{"formula": "copper (Cu)", "sg": "Fm-3m, No. 225", "case": "Co_Cu–Ti_Cu defect pair, 108-site supercell, pair separation 2.48 Å, ideal site separation 2.53 Å, 4 common host neighbors, antiparallel spins", "xc": "r2SCAN meta-GGA", "nearest Ti–Cu separation [Å]": 2.56, "Ti off-site displacement [Å]": 0.04}